Crystal, Symmetry, Theory, Result
OSr₂Te, "P4/nmm, tetragonal", r2SCAN meta-GGA, "κ_lat along the a axis at room temperature from the phonon Boltzmann equation in r2SCAN 4.43 W m⁻¹ K⁻¹; lattice thermal conductivity along the b axis at room temperature (BTE, r2SCAN) 4.43 W m⁻¹ K⁻¹; κph ∥ c (300 K, BTE, r2SCAN) 3.01 W m⁻¹ K⁻¹; κ-weighted median phonon MFP (r2SCAN, BTE, 300 K) 15.1 nm; isotropic average of the lattice thermal conductivity tensor at room temperature without isotopic disorder (phonon Boltzmann equation, r2SCAN meta-GGA) 4.01 W m⁻¹ K⁻¹; four-phonon (4ph) share of scattering among the phonons responsible for heat transport at room temperature from the Peierls–Boltzmann equation in r2SCAN 15.1 %"
Pd₄Sb₂Sr (211) surface, "P4₂/mnm, tetragonal", r2SCAN meta-GGA, vacuum work function 4.03 eV
BaPt₃Si, "P4mm, tetragonal", "Ziman's formula (on r²SCAN's electron-phonon coupling, with PBEsol's spin-orbit correction)", "relative increase in electron-phonon resistivity with temperature at room temperature in r²SCAN (spin-orbit correction included, if any) 0.356 % per K"
Ag₃Cl₇Pb₂, "Cmc2₁, orthorhombic", DD-r²SCANH with spin-orbit coupling, Eg^dir − Eg (DD-r2SCANH) 0.06 eV